Computed values

We ran r2SCAN meta-GGA on PtCuO2 (space group Pmmm, no. 47) and found that its net magnetic moment μ is 0.00 μB per atom.